DFT results

When Mg2AuAg (space group Fm-3m) (started as I4/mmm) is calculated with r2SCAN, the dimensionless electron–phonon coupling λ_el-ph is 0.275 and the average distance an electron travels between collisions at room temperature is 22.14 nm.